Computed values

* 2H-aluminum nitride, Cr(Al) center, charge 0, spin 3/2, about Cs symmetry, nucleus: Al with 4 N at 1.85 to 1.90 Å, 3.15 Å from the atom with the most spin, mean of 2 alike: r²SCAN on HSE06 geometries aluminum-27 nuclear quadrupole coupling eQV_zz/h 1.92 MHz, atomic spin population (Voronoi partitioning) 0.015 electrons
* θ-aluminum oxide in C2/m, No. 12, Si(Al)–Si(Al) complex, charge +1, spin 1/2, on the Al site with 4 O at a mean 1.77 Å and the Al site with 4 O at a mean 1.77 Å, about Cs symmetry, nucleus: Al with 6 O at 1.85 to 1.99 Å, 3.28 Å from the atom with the most spin, mean of 2 alike: r²SCAN on HSE06 geometries (remark: this charge is never the stable one) aluminum-27 nuclear quadrupole coupling eQV_zz/h 4.03 MHz, atomic spin population (Voronoi partitioning) 0.008 electrons